Calculated properties

gaseous WCl5(py), name: pentachloro(pyridine)tungsten / ωB97M-V//ωB97X-D3(BJ) / W 5d character of the vertically ionized orbital: 64 % / Cl 3p character of the vertically ionized orbital: 33 % / rms radius of the orbital vacated by ionization without geometry relaxation: 1.8 Å